Computed values

crystal	space group	functional	remark	ratio of bulk to shear moduli (K/G)	speed of longitudinal sound waves [km/s]	shear wave velocity [km/s]	average speed of sound [km/s]	θ_Debye [K]	κph,min [W/m·K]
Mg3IrGa3	C2/m	r2SCAN	metallic, and in good metals electrons carry most of the heat	2.72	4.00	1.99	2.23	251	0.63